Computed values

Crystal & Space group & Functional & Remark & Energy of mixing from BiSCl and BiSeCl in the Pnma structure [meV/atom] \\
\hline
Bi₄SeS₃Cl₄ & Pm, #6 & rev-vdW-DF2 & doubtful: the cell and its end members may not have kept one structure & 3.799 \\